Simulation summary

Task: estimate the PBEsol result for rock-salt lead monosulfide.
Answer: Poisson's ratio (Hill average) 0.271, longitudinal speed of sound in a polycrystal 3.640 km/s, transverse speed of sound in a polycrystal 2.040 km/s and elastic Debye temperature 228.8 K
Experimentally, PbS (Fm-3m) has a Poisson's ratio of 0.28 (rock salt, ultrasonic sound velocity), a longitudinal speed of sound of 3450 m/s (300 K, ultrasonic pulse-echo), a transverse speed of sound of 1910 m/s (NaCl type) and a Debye temperature of 227 K (cubic, single crystal).